Calculated properties

| Crystal | Theory | Shortest interatomic distance to Ga at the equilibrium adsorption site (lowest in energy) [Å] | Vertical adatom height in the most favourable adsorption site, referenced to the clean surface's outermost atom [Å] | q_Bader at the most stable adsorption site [e] | abs(m_s) of the adatom from Hirshfeld partitioning, lowest-energy adsorption site [μ_B] |
|---|---|---|---|---|---|
| single Mn adatom on uncoated GaAs(110) | r²SCAN+rVV10 | 2.50 | 0.48 | 0.77 | 4.66 |